Task: estimate the HSE06 ΔSCF on r²SCAN+rVV10 geometries result for an O atom (bonded to H and C; donating an H bond to O) of gaseous trifluoroacetylacetone (enol) (Htfac) (isolated molecule).
Answer: O 1s BE (vs. E_vac, one-point calibration to experiment) 539.58 eV and O 1s BE shift from O with 2 bonded H neighbors in H2O vapor -0.32 eV

Q: What does r²SCAN ΔSCF give for an O atom (bonded to 4 Al at 1.90 to 2.06 Å; 3.7 Å into the amorphous Al2O3 from the electrode's outer plane) in a stack of amorphous Al2O3 film between (110)-oriented molybdenum electrodes (remark: atoms' shifts narrowly missed their lab check; one small model of the interface; the stack has a lower, rebuilt form; the oxide's binding energies are probably too high)?
A: The O 1s XPS peak position in binding energy (E_F = 0, calibrated to one measured peak) is 531.78 eV.

Q: What does r²SCAN ΔSCF on r²SCAN+rVV10 geometries give for an O atom (bonded to C, and to Mo of the surface) of intact adsorbed W(CO)6 on clean Mo(110) (surface coverage 0.89 nm⁻²) (remark: its lab check passed, but had no case like this; partly dissociated, with a bond stretched by over 18%)?
A: The BE(O 1s) relative to the Fermi edge with single-line experimental calibration is 530.99 eV.

Task: estimate the r²SCAN ΔSCF on r²SCAN+rVV10 geometries result for an O atom (bonded to C and Hf; one of 4 alike) of gaseous tetraethoxohafnium (Hf(OEt)4) (in the isolated-molecule limit) (remark: its lab check passed, but lacked some of these elements).
Answer: O 1s BE (vs. E_vac, one-point calibration to experiment) 536.56 eV, O 1s BE shift from O with 2 bonded H neighbors in H2O vapor -3.34 eV, initial-state contribution to the oxygen 1s chemical shift from oxygen with 2 bonded hydrogen neighbours in H2O vapour -0.88 eV and O 1s final-state shift (screening part only) vs. O bonded to 2 H in H2O(g) -2.46 eV

Q: What does PBEsol ΔSCF on r²SCAN+rVV10 geometries give for a surface O atom (bonded to H and Al, and to Si of the adsorbate; donating an H bond to Cl; 0.4 Å below the adsorbate-free surface's top heavy atom) beside reacted Si(nPr)Cl3 (split into C3H7Cl2Si (on O) and Cl (with no bond to the surface)) on amorphous Al2O3 with 7.2 OH groups/nm² (surface coverage 0.90 nm⁻²) (remark: its lab check passed, but had no case like this; one small patch, and a learned potential made the glass; the surface is metastable, as it has a lower form; other products may be lower)?
A: The O 1s XPS binding energy referred to the vacuum level of the surface before adsorption and calibrated to a single measured peak is 538.02 eV and the O 1s binding energy shift relative to the substrate peak is 1.98 eV.

Task: estimate the r²SCAN ΔSCF on r²SCAN+rVV10 geometries result for a surface O atom (bonded to 3 Hf; 3.9 Å below the adsorbate-free surface's top heavy atom) beside reacted HCl (split into Cl (on Hf) and H (on O)) on amorphous HfO2 with 6.7 OH groups/nm² (surface coverage 0.84 nm⁻²) (remark: its lab check passed, but had no case like this; one small patch, and a learned potential made the glass; other products may be lower).
Answer: O 1s XPS binding energy referred to the vacuum level of the surface before adsorption and calibrated to a single measured peak 534.24 eV, O 1s binding energy shift relative to the substrate peak -0.10 eV, O 1s CLS in the initial-state approximation, relative to the substrate peak -0.19 eV and O 1s final-state shift vs. the substrate line 0.09 eV

Task: estimate the PBEsol ΔSCF on r²SCAN+rVV10 geometries result for an O atom (in C2CoNO3; bonded to N) of reacted Co(CO)3(NO) (split into C2CoNO3 (on Rh) and CO (on Rh)) on bare Rh(111) (coverage 1.01 per nm²) (remark: its lab check passed, but had no case like this; other products may be lower; a charge-transfer final state, so the main line may lie higher).
Answer: BE(O 1s) relative to the Fermi edge with single-line experimental calibration 532.42 eV

Q: What does r²SCAN ΔSCF on r²SCAN+rVV10 geometries give for a surface O atom (bonded to H and Si, and to Al of the adsorbate; donating an H bond to O; level with the adsorbate-free surface's top heavy atom) beside intact adsorbed AlHMe2 on silicon (100) surface (2×1) whose dimers each carry one hydrogen atom and one OH group, with all the groups on the same side of the row (surface coverage 0.85 nm⁻²) (remark: its lab check passed, but had no case like this)?
A: The O 1s XPS binding energy referred to the vacuum level of the surface before adsorption and calibrated to a single measured peak is 537.52 eV.

Q: What does HSE06 ΔSCF on r²SCAN+rVV10 geometries give for an O atom (in C2H5O; bonded to C, and to Zn of the surface; accepting 2 H bonds from O) of reacted EtOH (split into C2H5O (on Zn) and H (on O)) on hydroxylated wz-ZnO(0001) (5.6 μ-OH nm⁻²) (surface coverage 0.92 nm⁻²) (remark: the slab has an unscreened polarization field; the slab's own field lowers the top's lines by roughly 0.2 eV against the substrate's; other products may be lower)?
A: The O 1s XPS binding energy referred to the vacuum level of the surface before adsorption and calibrated to a single measured peak is 533.89 eV and the O 1s binding energy shift relative to the substrate peak is 0.78 eV.

Q: What does r²SCAN ΔSCF on r²SCAN+rVV10 geometries give for an O atom (bonded to C, and to 2 W of the surface; one of 2 alike) of intact adsorbed Mo(CO)6 on clean W(110) (surface coverage 0.88 nm⁻²) (remark: its lab check passed, but had no case like this; at best metastable, as a reacted form is lower)?
A: The BE(O 1s) relative to the Fermi edge with single-line experimental calibration is 531.36 eV.

Q: What does r²SCAN ΔSCF on r²SCAN+rVV10 geometries give for an O atom (bonded to 3 Ge of the surface) of reacted O2 (split into 2 × O (on Ge)) on bare (100)-oriented germanium surface with asymmetric dimers in a primitive (2×2) pattern (surface coverage 0.78 nm⁻²) (remark: other products may be lower)?
A: The O 1s XPS binding energy referred to the vacuum level of the surface before adsorption and calibrated to a single measured peak is 535.51 eV.

Task: estimate the r²SCAN ΔSCF on r²SCAN+rVV10 geometries result for a surface O atom (bonded to H and Si, and to Nb of the adsorbate; donating an H bond to O; 0.1 Å below the adsorbate-free surface's top heavy atom) beside intact adsorbed NbCl5 on amorphous SiO2 with 4.1 OH groups/nm² (surface coverage 0.69 nm⁻²) (remark: its lab check passed, but had no case like this; one small patch, and a learned potential made the glass; the surface is metastable, as it has a lower form).
Answer: O 1s XPS binding energy referred to the vacuum level of the surface before adsorption and calibrated to a single measured peak 538.57 eV, O 1s binding energy shift relative to the substrate peak 0.37 eV, O 1s CLS in the initial-state approximation, relative to the substrate peak 0.53 eV and O 1s final-state shift vs. the substrate line -0.16 eV

Task: estimate the PBEsol ΔSCF on r²SCAN+rVV10 geometries result for a surface O atom (bonded to Ir, and to C of the adsorbate; 0.8 Å above the adsorbate-free surface's top heavy atom) beside intact adsorbed hexafluoroacetylacetone (enol) on Ir(111), with a quarter layer of O in fcc hollows (2×2) (coverage 0.98 per nm²) (remark: its lab check passed, but had no case like this; a bond of the surface opens).
Answer: BE(O 1s) relative to the Fermi edge with single-line experimental calibration 530.62 eV

Task: estimate the PBEsol ΔSCF on r²SCAN+rVV10 geometries result for a surface O atom (bonded to H, Ti and 2 Sr; donating an H bond to O; 1.5 Å below the surface's top heavy atom; one of 4 alike) of hydroxylated tetragonal SrTiO3(001), SrO-ended, with 3.3 OH that bridge two Sr and 3.3 lattice OH per nm² (remark: its lab check passed, but had no case like this; the real surface's full reconstruction is left out; the surface is metastable, as it has a lower form).
Answer: O 1s BE (vs. E_vac, one-point calibration to experiment) 533.96 eV and O 1s binding energy shift relative to the substrate peak 1.25 eV

Q: What does PBEsol ΔSCF on r²SCAN+rVV10 geometries give for an O atom (bonded to 2 O) of intact adsorbed O3 on bare TiN(100) surface (surface coverage 0.86 nm⁻²) (remark: its lab check passed, but had no case like this; at best metastable, as a reacted form is lower)?
A: The BE(O 1s) relative to the Fermi edge with single-line experimental calibration is 532.92 eV.

Task: estimate the r²SCAN ΔSCF on r²SCAN+rVV10 geometries result for a surface O atom (bonded to H and Zr, and to C of the adsorbate; 0.7 Å above the adsorbate-free surface's top heavy atom) beside intact adsorbed acetylacetone (enol) on hydroxylated monoclinic ZrO2(-111), with 4.5 bridging OH per nm² (coverage 0.75 per nm²) (remark: its lab check passed, but had no case like this; at best metastable, as a reacted form is lower; a bond of the surface opens).
Answer: O 1s XPS binding energy referred to the vacuum level of the surface before adsorption and calibrated to a single measured peak 537.39 eV, O 1s binding energy shift relative to the substrate peak 2.73 eV, O 1s CLS in the initial-state approximation, relative to the substrate peak 1.68 eV and O 1s final-state shift vs. the substrate line 1.05 eV